First-principles data

| Compound | Theory | Static permittivity |
|---|---|---|
| double perovskite NaGdMgWO6 | r²SCAN and HSE06 | 16 |